First-principles data

Crystal & Space group & Method & Result \\
\hline
WPd3 & Pm-3n & hybrid DFT (HSE06) & lowest optical phonon at the zone centre (negative if imaginary) 64.03 cm⁻¹ \\
Hf$_7$Ga$_2$O$_6$ & C2/m & PET-OMat-S (machine-learned potential) & lowest optical phonon at the zone centre (negative if imaginary) 72.50 cm⁻¹ \\
NbPd & P2/m & DFT-PBEsol & lowest optical phonon at the zone centre (negative if imaginary) 78.07 cm⁻¹; reflectance at 589 nm 63.04 %; refractive index at 589 nm 2.853; extinction coefficient at 589 nm 4.004; refractive index at 193 nm 1.259; extinction coefficient at 193 nm 2.558 \\
TiTaW4 & F-43m & SevenNet-0 (machine-learned potential) & lowest optical phonon at the zone centre (negative if imaginary) 36.51 cm⁻¹ \\
MgY$_2$S$_3$ & P$\bar{3}$m1 & PET-OMat-S (machine-learned potential) & lowest optical phonon at the zone centre (negative if imaginary) 121.6 cm⁻¹ \\
Ta$_2$W$_4$Mo & R$\bar{3}$m & PET-OMat-S (machine-learned potential) & lowest optical phonon at the zone centre (negative if imaginary) 128.2 cm⁻¹ \\
NbAg$_7$ & Fm$\bar{3}$m & DFT-PBEsol & lowest optical phonon at the zone centre (negative if imaginary) 62.70 cm⁻¹ \\
TaCu3 & P63/mmc & DFT-PBEsol & lowest optical phonon at the zone centre (negative if imaginary) -28.32 cm⁻¹ \\